Computed values

Within r2SCAN, the (11-20) surface plane of BaAuO2 (P63/mmc) (d_slab = 4.2 Å) is found to have a vacuum work function of 4.85 eV.
Within r2SCAN, the (100) surface plane of WGeAs (C2/m) (d_slab = 12.0 Å) is found to have a vacuum work function of 4.92 eV.
The (100) surface plane of Ti2Mo2N3 (I4/mmm) (d_slab = 6.3 Å) was studied in vdW-DF3-opt1, where its vacuum work function equals 3.68 eV.
Within HSE06, the (10-10) surface plane of MgLaAg2 (P63/mmc) (d_slab = 12.5 Å) is found to have a vacuum work function of 3.00 eV.
The (101) surface of Nb5Ga3 (I4/mcm) (4.5 Å film) was studied in r2SCAN, where its vacuum work function equals 4.14 eV.
Within r2SCAN+D3(BJ), the (11-20) surface plane of HfWN (P3m1) (d_slab = 7.8 Å) is found to have a vacuum work function of 3.35 eV.
The (001) surface of B19 VPt (Pmma) (14.2 Å film) was studied in rev-vdW-DF2, where its vacuum work function equals 5.27 eV.
Within PBEsol, the (110) surface of MgPtNiAl (F-43m) (4.3 Å film) is found to have a vacuum work function of 4.09 eV.
The (0001) surface plane of MgPd4Sn2 (R-3m) (d_slab = 14.5 Å) was studied in HSE06, where its vacuum work function equals 4.34 eV.
The (110) surface plane of BaAu2Si (I41/amd) (d_slab = 9.4 Å) was studied in r2SCAN, where its vacuum work function equals 3.08 eV.
Within HSE06, the (100) surface of Mg4CuIn (C2/c) (7.6 Å film) is found to have a vacuum work function of 3.52 eV.
The (10-11) surface plane of ZrFe6Ge6 (P6/mmm) (d_slab = 11.3 Å) was studied in r2SCAN (remark: not the ground state; doubtful), where its vacuum work function equals 4.52 eV.